Calculations on ZnBeO<sub>2</sub> (space group I-42d) (temperature: 300) with r2SCAN meta-GGA yield a lattice thermal conductivity along c at 300 K by the Boltzmann equation in r2SCAN of 23.48 W/(m K). With HSE06 hybrid DFT, we obtain for Lu<sub>3</sub>YO<sub>6</sub> (space group Ia-3) a computed band gap of 5.53 eV. With r2SCAN's bands fitted to HSE06's (with spin-orbit coupling), we obtain for Tl<sub>3</sub>Ni<sub>4</sub>InO<sub>14</sub> (space group R-3m) (temperature: 900, bands: hse06, carriers: electrons, doping: 19) a band gap of the bands used, in HSE06 with spin-orbit coupling of 2.23 eV. Calculations on RhCuSi (space group Pnma) with DFT (PBEsol) yield a bulk modulus of 178 GPa. Calculations on YCo2Si2 (space group I4/mmm) (spin-orbit: if heavy) with r2SCAN meta-GGA yield a phonon-limited resistivity at 300 K along the best direction in r2SCAN, with any correction for spin-orbit coupling of 7.91 μΩ cm, a ratio of the highest to the lowest resistivity by direction in r2SCAN, with any correction for spin-orbit coupling of 2.09, a phonon-limited resistivity at 77 K by Ziman's formula of 1.20 μΩ cm, a rise of the phonon-limited resistivity with temperature at 300 K in r2SCAN, with any correction for spin-orbit coupling of 0.404 % per K, a Drude lifetime of the electrons at 300 K in r2SCAN, with any correction for spin-orbit coupling of 24.1 fs and a plasma energy in r2SCAN, with any correction for spin-orbit coupling of 4.09 eV. With phonons at Γ and the response to a field (r2SCAN), we obtain for AgHg2AlTe4 (space group I-4) (temperature: 300, bands: hse06, carriers: electrons, doping: 19) a static permittivity, as AMSET was given it of 17.1 and a polar phonon's effective energy of 11 meV. When Fe0.75Rh0.25 (alloy) is measured, the saturation moment per atom is 2.39 μB (0 K). Calculations on Fe<sub>3</sub>Rh (space group Pm-3n) with r2SCAN meta-GGA yield a magnetic moment of 2.35 μB per atom. Calculations on TlSbSe<sub>2</sub> (space group P2<sub>1</sub>/m) with Boltzmann equation in r2SCAN+rVV10 yield a share of the lattice thermal conductivity that is tunnelling between modes at 300 K by the Boltzmann equation in r2SCAN of 32.39 %, a ratio of the best direction's lattice thermal conductivity to the worst's at 300 K by the Boltzmann equation in r2SCAN of 3.04, a lattice thermal conductivity in its worst direction at 300 K by the Boltzmann equation in r2SCAN of 0.34 W/(m K), a mean width of the phonons, as a share of their frequency, at 300 K by the Boltzmann equation in r2SCAN of 7.88 % and a mean lattice thermal conductivity in r2SCAN with dispersion forces at 300 K of 0.62 W/(m K). With HSE06 hybrid DFT, we obtain for NaLaMn<sub>2</sub>As<sub>2</sub>O (space group P4/nmm) a computed least direct gap of 1.73 eV. Calculations on LiSrS (space group P4/nmm) with r2SCAN meta-GGA yield a bulk modulus of 30 GPa. With DD-RSH-CAM with spin-orbit coupling, we obtain for InAlTe<sub>2</sub>IBr (space group P3m1) a computed band gap of 2.28 eV. Calculations on low-temperature tetragonal La<sub>2</sub>NiO<sub>4</sub> (double counting: fixed, bands: r2scan, kelvin: 600, wavelength: 633) with r2SCAN+DMFT at 600 K with no U on the anions and a fixed double counting yield a reflectance at 633 nm by DMFT of 14 %, an absorption coefficient at 633 nm by DMFT of 2.0 per μm, a photon energy at which an insulator's absorption reaches 5 per μm by DMFT of 1.4 eV and a solar absorptance of an insulator's 200 nm film by DMFT of 56 %. Calculations on LiHfCdB<sub>3</sub> (space group P-3m1) with r2SCAN meta-GGA yield a formation energy of -0.62 eV per atom. With Boltzmann equation in r2SCAN+rVV10, we obtain for Na4InGa3Bi2Sb14 (space group Pm) (temperature: 300) a mean lattice thermal conductivity at 300 K by the Boltzmann equation in r2SCAN of 0.47 W/(m K), a lattice thermal conductivity in its worst direction at 300 K by the Boltzmann equation in r2SCAN of 0.26 W/(m K), a ratio of the best direction's lattice thermal conductivity to the worst's at 300 K by the Boltzmann equation in r2SCAN of 3.27, a mean width of the phonons, as a share of their frequency, at 300 K by the Boltzmann equation in r2SCAN of 6.93 % and a share of the lattice thermal conductivity that is tunnelling between modes at 300 K by the Boltzmann equation in r2SCAN of 27.14 %. Calculations on Li<sub>2</sub>MgSc<sub>4</sub>Si<sub>8</sub>O<sub>24</sub> (space group C2/m) (ion: Li, by: vacancy, directions: 1) with a learned potential (on structures that it relaxed and DFT didn't) yield a migration barrier for Li by vacancies along the easiest path, by a learned potential of 1.11 eV. With r2SCAN+U, we obtain for VB<sub>2</sub>O<sub>4</sub> (space group C2/c) a largest atomic moment of 2.18 μB, a magnetisation of 0.00 T and a lead of parallel spins over the best other order of -231 meV per magnetic atom. With r2SCAN+rVV10, for the best-conducting or the mean polarisation, we obtain for In<sub>3</sub>GeO<sub>6</sub> (space group Ia-3) an energy of the lowest plasmon for the best-conducting or the mean polarisation of 1.77 eV. Calculations on CuBS2 (space group I-42d) (carriers: electrons) with full matrix elements in PBEsol, on HSE06's bands yield an electron mobility from full matrix elements of 770 cm²/(V s). Calculations on LiLuF<sub>4</sub> (space group I4<sub>1</sub>/a) with DD-r2SCANH with spin-orbit coupling yield an excess of the least direct gap over the band gap by DD-r2SCANH of 0.00 eV. Calculations on WAs2Te2 (space group P3m1) with r2SCAN+rVV10 yield a computed band gap of 0.99 eV. Calculations on calcite-type GaBO<sub>3</sub> (space group R-3c) (temperature: 300) with r2SCAN meta-GGA yield a lattice thermal conductivity in its best direction at 300 K by the Boltzmann equation in r2SCAN of 17.52 W/(m K), a mean lattice thermal conductivity with one isotope of each element at 300 K by the Boltzmann equation in r2SCAN of 17.59 W/(m K), a share of the heat-carrying phonons' scattering that is by four-phonon collisions at 300 K by the Boltzmann equation in r2SCAN of 3.0 %, a free path beyond which half of the heat is carried at 300 K by the Boltzmann equation in r2SCAN of 37.8 nm, a lattice thermal conductivity along a at 300 K by the Boltzmann equation in r2SCAN of 17.10 W/(m K) and a lattice thermal conductivity along b at 300 K by the Boltzmann equation in r2SCAN of 17.10 W/(m K). With r2SCANh, we obtain for SnSe2 (space group I-42d) a magnetic moment of 0.00 μB per atom. With r2SCAN+rVV10, we obtain for Zn<sub>5</sub>O<sub>8</sub>H<sub>8</sub>Br<sub>6</sub> (space group P-1) a magnetic moment of 0.00 μB per atom. With r2SCAN meta-GGA, we obtain for CaSn<sub>6</sub>Os<sub>2</sub>F<sub>6</sub> (space group Fm-3m) a formation energy of -1.73 eV per atom.